Calculated properties

When BaAgSi [P213] is calculated with r2SCAN, the field gradient Vzz (Si) is -0.41 ×10²¹ V/m² and the field gradient's asymmetry (Si) is 0.00.
We ran r2SCAN on AlGa$_2$CuSr [#119] and found that its field gradient Vzz (Sr) is 1.66 ×10²¹ V/m², its field gradient's asymmetry (Sr) is 0.00, its quadrupole coupling size (Sr) is 12.2 MHz, its highest NQR line (Sr) is 2.04 MHz, its field gradient Vzz (Cu) is -0.68 ×10²¹ V/m² and its field gradient's asymmetry (Cu) is 0.00.
We ran r2SCAN on TiAg$_2$F$_7$ [#15] and found that its field gradient Vzz (Ag) is 6.92 ×10²¹ V/m², its field gradient's asymmetry (Ag) is 0.32, its field gradient Vzz (Ti) is -5.48 ×10²¹ V/m², its field gradient's asymmetry (Ti) is 0.32, its quadrupole coupling size (Ti) is 32.7 MHz and its highest NQR line (Ti) is 6.93 MHz.
We ran r2SCAN on Y2MoO4(SeO3)2 [P-1] and found that its field gradient Vzz (Mo) is 8.71 ×10²¹ V/m², its field gradient's asymmetry (Mo) is 0.50, its quadrupole coupling size (Mo) is 4.64 MHz and its highest NQR line (Mo) is 1.33 MHz.
We ran r2SCAN on PaAlPdO$_6$ [#149] and found that its field gradient Vzz (Al) is 0.28 ×10²¹ V/m², its field gradient's asymmetry (Al) is 0.00, its quadrupole coupling size (Al) is 1.00 MHz, its highest NQR line (Al) is 0.301 MHz, its field gradient Vzz (Pa) is -35.9 ×10²¹ V/m² and its field gradient's asymmetry (Pa) is 0.00.
We ran r2SCAN on VTa$_2$B$_6$ [#191] and found that its field gradient Vzz (Ta) is 10.4 ×10²¹ V/m², its field gradient's asymmetry (Ta) is 0.01, its quadrupole coupling size (Ta) is 797 MHz, its highest NQR line (Ta) is 171 MHz, its field gradient Vzz (V) is 1.20 ×10²¹ V/m² and its field gradient's asymmetry (V) is 0.26.
When RhPd2AgIn4 [R-3m] is calculated with r2SCAN, the field gradient Vzz (Rh) is 0.71 ×10²¹ V/m², the field gradient's asymmetry (Rh) is 0.00, the field gradient Vzz (Ag) is 1.71 ×10²¹ V/m² and the field gradient's asymmetry (Ag) is 0.00.
We ran r2SCAN+U on Ti$_2$SnP$_3$O$_{12}$ [#167] and found that its field gradient Vzz (Ti) is -5.19 ×10²¹ V/m², its field gradient's asymmetry (Ti) is 0.00, its quadrupole coupling size (Ti) is 31.0 MHz, its highest NQR line (Ti) is 6.64 MHz, its field gradient Vzz (Sn) is -9.17 ×10²¹ V/m² and its field gradient's asymmetry (Sn) is 0.00.